When rhombohedral Hf$_{6}$AlN (R$\bar{3}$) is calculated with r²SCAN, the energy of formation is -0.56 eV/atom. We ran r²SCAN+rVV10 on rhombohedral Bi$_{8}$Se$_{3}$ (R$\bar{3}$m) and found that its shear modulus is 19 GPa and its Young's modulus is 50 GPa.